Computed values

r2SCAN solubilities by mass action, with pair-diffusion equations run on 30 nm of Ge with 1×10²⁰ cm⁻³ Ga on 1×10¹⁷ cm⁻³ P, after 0.3 s at 750 °C finished: active surface doping concentration = 10.0 10¹⁹ cm⁻³